Compound; Space group; System; Theory; Remark; Result
aluminium nitride; -; Hf interstitial migration, path: the lowest for long-range travel within one plane, charge +2; GGA-PBEsol; "a rival form or path lies close; not checked against measurements"; "migration volume (positive if pressure raises the barrier) -0.2 Å³; slope of the migration barrier with tensile biaxial strain in the (001) plane -64 meV/%; slope of the migration barrier with tensile strain under uniaxial stress along [100] (minimum over orientations) -63 meV/%; slope of the migration barrier with tensile strain under uniaxial stress along [100] (maximum over orientations) 41 meV/%"
amorphous In-Ga-Zn oxide (In:Ga:Zn = 2:1:2); -; "Zn atom (neighbours O at 1.95, 1.97 and 2.04 Å; nearest metal Zn at 2.82 Å; 1.81 Å from the defect) with the most spin in its sphere at an O vacancy (charge +1; the missing O was bonded to 2 In and 2 Zn; nearest metals Zn at 1.8 Å, Zn at 1.9 Å, In at 2.2 Å, In at 2.6 Å and Ga at 3.3 Å)"; r²SCAN; "not checked against measurements; a learned potential made the glass; it may ionize in a larger cell; the isotropic part lacks core polarization; this form is never the stable one in HSE06"; "isotropic ⁶⁷Zn hyperfine coupling 226 MHz; principal ⁶⁷Zn hyperfine value (smallest in size) 216 MHz; principal ⁶⁷Zn hyperfine value (middle in size) 219 MHz; principal ⁶⁷Zn hyperfine value (largest in size) 242 MHz"
Si₄₄N₆₂H₂₆ supercell representing amorphous SiN:H with 20 at% H; -; reaction Si-H + CH3OH → Si-OCH3 + H2 of one molecule with one Si-H bond, one 1.47 Å bond sampled as typical, leaving H initially bonded to 1 Si, attacked Si lying 1.47 Å from its H neighbour and 1.70, 1.73 and 1.78 Å from its three N neighbours; rev-vdW-DF2 on r2SCAN+rVV10 geometries; "barely checked against measurements; the glass is a bond-switching model; probably about 0.2 eV too low, to judge by coupled cluster on molecules"; "transition-state energy (relative to the free gas and the empty glass) 2.06 eV; activation barrier (from the molecule's lowest state beside the bond) 1.50 eV"
gaseous Hf(SH)3⁻; -; singlet, rearranged, anion of: tris(sulfanyl)hafnium; ωB97X-D3(BJ); -; Hirshfeld charge on the Hf atom 0.36 e
amorphous In-Zn oxide (In:Zn = 1:5); -; Zn atom (bonded to 4 O at 1.92 to 2.12 Å) (the lower in coupling of 2 such), defect-free, quenched sample 1; r²SCAN; "such values missed their lab check; a learned potential made the glass; the sign means little, as η is near 1"; "quadrupole coupling C_Q of ⁶⁷Zn -18.8 MHz; field-gradient asymmetry η 0.96"
non-crystalline AlF₃; -; ligand transfer F* + SiHCl(CH3)2 → Cl* + SiHF(CH3)2, which hands Cl to a top Al atom (originally bonded to 5 F), A = 1.39 nm² per surface cell; rev-vdW-DF2//r2SCAN+rVV10; "not checked against measurements; one site of one small amorphous model"; "adsorption energy before reaction (negative if bound) -1.01 eV; reaction energy (from the separated reactants to the separated products) -0.04 eV; reaction energy (from the separated reactants to the adsorbed products, before desorption) -0.41 eV; desorption energy of the gaseous product 0.37 eV"
indium gallium oxide (amorphous, 1 In per 5 Ga); -; "Ga atom (bonded to 4 O; 3.40 Å from the defect) at an O vacancy (charge +2; the missing O was bonded to 1 In and 2 Ga; nearest metals Ga at 2.0 Å, In at 2.4 Å, Ga at 2.5 Å, Ga at 3.4 Å and Ga at 3.7 Å)"; LAK on r2SCAN geometries; "such values missed their lab check; a learned potential made the glass; the structure isn't a minimum in HSE06; includes a lasting rearrangement of the glass"; quadrupole coupling C_Q of ⁷¹Ga 12.5 MHz
alpha-quartz silicon(IV) oxide; P3₂21; C incorporated on the Si sublattice complexed with C incorporated on the Si sublattice, charge +1, spin 1/2, about C1 symmetry, nucleus: O with 2 Si at 1.60 to 1.61 Å, 2.6 Å from the atom with the most spin; DD-PBE0 on HSE06 geometries; -; "isotropic ¹⁷O hyperfine coupling a -8.19 MHz; axial ¹⁷O hyperfine coupling b (A∥ = a + 2b) -2.45 MHz; quadrupole coupling eQVzz/h of ¹⁷O -5.48 MHz; net spin on the atom (in its Voronoi cell) 0.011 electrons"
an adlayer of dmap on Al-terminated θ-CuAl2(001); -; 1.83 nm² cell, dmap: 1-dimethylamino-2-propoxide; optB88-vdW//rev-vdW-DF2; "not checked against measurements; the surface itself rearranges; at best metastable in rev-vdW-DF2; may be far too high, as forms that rebuild the surface were set aside"; mean formation energy per adsorbate (5.5 per nm², against CH4(g), H2O(g), NH3(g) and H2(g)) 3.98 eV
cubic iridium; Fm-3m; pair of substitutional copper (replacing iridium) and interstitial carbon atoms, cell with 108 lattice sites, defect–defect distance 3.36 Å, 3 bridging host atoms, C 6-fold coordinated to Ir; r²SCAN; -; shortest C-Ir distance 2.02 Å
HCOO adsorbed on the (110) face of molybdenum already covered with 2.3 cyclopentadienyl ligands per square nanometer; -; lateral cell area: 1.75 nm²; rev-vdW-DF2; -; "shortest bond from adsorbate O to surface Mo 2.15 Å; shortest bond from adsorbate C to surface Mo 2.29 Å; O-C bond length within the adsorbate 1.37 Å; C-H bond length within the adsorbate 1.10 Å"
tungsten-doped R3m InGaZnO₄ with a dopant concentration of 1.4×10²¹ cm⁻³ (11.1% of the gallium sites); -; layered Ga/Zn ordering, periodically repeated neutral impurities of Cs symmetry, r2SCAN lattice of the pure host crystal, spin-orbit coupling not included; HSE06 on r2SCAN geometries; "not checked against measurements; another form is close in energy, and other methods may prefer it; one dopant per cell can't show mixed charge states"; number of free electrons per dopant 1
dissociation of an isolated GeH₂I molecule into GeH₂ and I⁻ upon capture of a free electron; -; -; ωB97M-V//ωB97X-D3(BJ); not checked against measurements; thermochemical threshold energy at 0 K -1.23 eV
aqueous cleavage of the In-O bond of In(OH)2(H2O)-OGa(OH)2(H2O) (a cluster model of an oxide of In, Ga, Zn or Sn, such as IGZO or ITO) by F⁻; -; explicit solvation by 3 further H2O, 1 mol dm⁻³ etchant, mechanism in which the metal first coordinates the new ligand; ωB97M-V/SMD//B3LYP-D4; "this method missed its lab check; the metal has fewer neighbors than in many solids, so may react far more easily than its film; the metal may hold too few waters; ωB97M-V's barriers on metals are below measured ones; forms with a further bridge, which can be much lower, were left out"; "gas-phase electronic part of the Gibbs energy barrier at 25 °C -15.1 kJ/mol; continuum solvation part of the Gibbs energy barrier at 25 °C 42.6 kJ/mol; zero-point part of the Gibbs energy barrier at 25 °C 0.7 kJ/mol; thermal enthalpy part of the Gibbs energy barrier at 25 °C -2.4 kJ/mol; entropic (-TΔS) part of the Gibbs energy barrier at 25 °C 4.1 kJ/mol"
hydrogen-passivated Si(100)-2×1 surface with one hydrogen atom on each dimer atom; -; "etch step (*Si)2(*SiH)CH + HCl(g) → (*Si)(*SiH)CH2 + *SiCl (HCl breaking the C-Si back bond; C in place of the reacting Si atom), 1.18 nm² slab model"; HSE06-D3(BJ)//r2SCAN+rVV10; r2SCAN+rVV10 missed its lab check on barriers; "activation barrier (from the adsorbed state) 1.35 eV; transition-state energy (relative to the separated reactants) 1.08 eV; reverse barrier 1.46 eV; overall barrier (largest rise from any state to a later one) 1.35 eV"
tetragonal (P42/nmc) ZrO2 with Ga on 6.25% of the cation sites and F on 3.12% of the anion sites; -; stress-free, one quasi-random Zr30Ga2O62F2 cell; LDA; the same calculation in r2SCAN+rVV10 missed its lab check; energy relative to the polar Pca21 phase -6.7 meV per formula unit
gaseous Ir(Me-amd)(C2H4)2; -; Me-amd: N,N'-dimethylacetamidinato; PBE0-D3(BJ); -; "dipole moment 3.35 D; HOMO energy -5.46 eV; computed HOMO-LUMO gap 4.57 eV; zero-point energy 631.6 kJ/mol; standard entropy at 298 K 510 J/(mol K); harmonic wavenumber of the strongest infrared band 2996 cm-1"
amorphous InGaZnO₄ quenched at 3 K/ps; -; "In atom (bonded to 6 O; 3.51 Å from the defect) at an O vacancy (charge +2; the missing O was bonded to 1 In, 1 Ga and 2 Zn; nearest metals Zn at 2.2 Å, In at 2.5 Å, Ga at 2.7 Å, Zn at 3.0 Å and In at 3.5 Å)"; r²SCAN; "not checked against measurements; a learned potential made the glass; includes a lasting rearrangement of the glass; without the cell's charged background, about 0.2 eV higher per unit of positive charge; with the core hole its sign may differ"; "initial-state In 1s binding-energy shift (relative to its element's mean in the defect-free film) -0.39 eV; initial-state In 1s binding-energy shift (relative to the same atom without the defect) 0.00 eV"
two-atom system of uncharged Ne and Te in free space; -; most stable electronic state found, E = 0 for the dissociated atoms; scalar-relativistic PBE0; not checked against measurements; "interaction energy (1.1 Å apart) 55.35 eV; interaction energy (1.2 Å apart) 34.95 eV; interaction energy (1.3 Å apart) 22.45 eV; interaction energy (1.4 Å apart) 14.70 eV; interaction energy (1.5 Å apart) 9.847 eV; interaction energy (1.6 Å apart) 6.772 eV"
bare Ru(0001); -; "reaction [C6H13S]* + Hf(NMe2)4 → NMe2* + [C6H13S]Hf(NMe2)3 (Hf(NMe2)4 = tetrakis(dimethylamido)hafnium) at a full inhibitor layer of hexanethiol (bound by HexSH → C6H13S* + ½ H2; 5.7 per nm²), 1.57 nm² cell, gas at 10 Pa"; transition-state theory on optB88-vdW//r2SCAN+rVV10; "not checked against measurements; from a constrained structure, not a true saddle; the final products' energy is unknown; with estimated vibrations"; "log10 of the net rate per site in s⁻¹, ignoring competing reactions (150 °C) -90.3; log10 of the net rate per site in s⁻¹, ignoring competing reactions (250 °C) -74.3; log10 of the net rate per site in s⁻¹, ignoring competing reactions (350 °C) -63.4"
gas-phase dissociation ZnCl(dmae)⁻ → ZnCl + dmae⁻; -; dmae: 2-dimethylaminoethoxo; ωB97M-V//ωB97X-D3(BJ); not checked against measurements; dissociation energy at 0 K 2.68 eV
indium zinc oxide (amorphous, 2 In per 1 Zn); -; "O atom (neighbours Zn at 1.97 Å (which has 4 O), In at 2.09 Å (3 O), In at 2.31 Å (6 O), In at 2.40 Å (5 O); 3.37 Å from the defect) at an O vacancy holding one H (charge 0; as H on metal; the missing O was bonded to 3 In; nearest metals In at 1.7 Å, Zn at 2.4 Å, In at 2.5 Å, Zn at 2.5 Å and Zn at 3.2 Å)"; HSE06 on r2SCAN geometries; "not checked against measurements; a learned potential made the glass; the structure isn't a minimum in HSE06; it may ionize in a larger cell; this form is never the stable one in HSE06"; "isotropic ¹⁷O hyperfine coupling -24.4 MHz; principal ¹⁷O hyperfine value (smallest in size) -11.5 MHz; principal ¹⁷O hyperfine value (middle in size) -11.7 MHz; principal ¹⁷O hyperfine value (largest in size) -50.0 MHz"
gas-phase reaction [InCl2(SMe)]2 → 2 InCl2(SMe); -; -; ωB97M-V//PBE0-D3(BJ); not checked against measurements; "dissociation enthalpy at 298 K 172.5 kJ/mol; Gibbs energy of reaction at 298 K and 1 bar 111 kJ/mol; Gibbs energy of reaction at 500 K and 1 bar 68 kJ/mol; Gibbs energy of reaction at 700 K and 1 bar 26 kJ/mol"
the gas-phase protolysis Al(CH3)2Cl + HI → Al(CH3)ClI + CH4; -; -; ωB97M-V//ωB97X-D3(BJ); -; "Eckart tunneling factor at the highest transition state (100 °C) 1.3; Eckart tunneling factor at the highest transition state (200 °C) 1.2; Eckart tunneling factor at the highest transition state (300 °C) 1.1; Eckart tunneling factor at the highest transition state (400 °C) 1.1"
SnSe₂(1L)/In₂S₃(1L) stack (polar In₂S₃, α-In₂Se₃ prototype); -; 1×1/1×1 stacking, polar layer strained to match, polarization pointing toward SnSe₂ on its tetrahedral side; r2SCAN+rVV10; not checked against measurements; "valence band maximum relative to the vacuum above (at 0.21 of the way from Γ to M) -5.704 eV; share of the valence band maximum on layer 1 from the bottom 100 %; share of the valence band maximum on layer 2 from the bottom 0.00 %; conduction band minimum relative to the vacuum above (at M) -5.225 eV; share of the conduction band minimum on layer 1 from the bottom 3 %; share of the conduction band minimum on layer 2 from the bottom 97 %"
gas-phase dissociation Ni(MeCp)⁻ → Ni⁻ + MeCp; -; -; ωB97M-V//ωB97X-D3(BJ); "not checked against measurements; a ground state's spin is unsure"; dissociation energy at 0 K 2.34 eV
a shorted capacitor of tetragonal (P4mm) BaTiO3 (001) between VN(001) electrodes; -; 17 cation planes thick, ending in TiO2, rock-salt VN strained to fit the film, abrupt single-domain model; HSE06 band edges on the r2SCAN+rVV10 line-up; "this method missed its lab check; carriers spilled into the film in r2SCAN+rVV10, so barriers and fields reflect a pinned band edge, not the interface"; "electron barrier (interface that the polarization points away from) 0.29 eV; electron barrier (interface that the polarization points toward) 0.18 eV; hole barrier (interface that the polarization points away from) 3.04 eV; hole barrier (interface that the polarization points toward) 3.14 eV"
gas-phase dissociative ionization e⁻ + WCp2 → WCp⁺ + Cp + 2 e⁻; -; -; ωB97M-V//ωB97X-D3(BJ); "not checked against measurements; a ground state's spin is unsure"; thermochemical threshold energy at 0 K 12.25 eV
indium zinc oxide (amorphous, 1 In per 1 Zn); -; "Zn atom (bonded to 4 O; 3.34 Å from the defect) at interstitial H (charge -1; as H on metal; nearest metals Zn at 1.7 Å, In at 1.8 Å, Zn at 2.5 Å, In at 2.8 Å and Zn at 3.3 Å)"; r²SCAN; "such values missed their lab check; a learned potential made the glass; usually not the lowest form at this charge"; "quadrupole coupling C_Q of ⁶⁷Zn -17.8 MHz; field-gradient asymmetry η 0.68"
gas-phase reaction GeCl3(dmae) → GeCl3 + dmae; -; dmae: 2-dimethylaminoethoxo; a collision-limit estimate on ωB97M(2)//PBE0-D3(BJ); not checked against measurements; "log10 of an upper bound on the high-pressure rate constant in s⁻¹ (200 °C) -21.2; log10 of an upper bound on the high-pressure rate constant in s⁻¹ (300 °C) -13.8; log10 of an upper bound on the high-pressure rate constant in s⁻¹ (400 °C) -8.6"
H₃PO₄-mediated Ga–As bond scission in the GaAs model cluster Ga(OH)₂(H₂O)-AsH₂ in water; -; explicit solvation by 4 further H2O, 1 mol dm⁻³ etchant, mechanism in which the metal first coordinates the new ligand; r2SCAN-D4/SMD//B3LYP-D4; "this method missed its lab check; includes the metal's uptake of water; the metal may hold too few waters"; "Gibbs energy of the reactant complex relative to the separated reactants (25 °C) -29.7 kJ/mol; Gibbs energy of the first transition state relative to the separated reactants (Ga-O forms, 25 °C) 6.1 kJ/mol; Gibbs energy of the first intermediate relative to the separated reactants (with the bond whole and a new group other than water on the metal, 25 °C) -44.7 kJ/mol; Gibbs energy of the second transition state relative to the separated reactants (2 H transfers, 25 °C) 22.9 kJ/mol; Gibbs energy of the second intermediate relative to the separated reactants (with the bond whole and a new group other than water on the metal, 25 °C) -13.0 kJ/mol; Gibbs energy of the third transition state relative to the separated reactants (Ga-As breaks, 25 °C) -8.0 kJ/mol"
gas-phase silylation Cu(acac)2 + Si2H6 → Cu(SiH3)(acac) + SiH3OC(CH3)(CHC(CH3)(O)); -; acac: acetylacetonate; r2SCAN-D4//ωB97X-D3(BJ); not checked against measurements; reaction enthalpy at 298 K 88.6 kJ/mol